DFT results

Calculations on the (0001) surface of BaSr2MgSi2O8 (P-3m1) (ending in half a plane of BaO2 over Si) with r2SCAN yield an outward relaxation of surface O atoms relative to the slab center of -0.08 Å and an outward relaxation of surface Ba atoms relative to the slab center of -0.10 Å.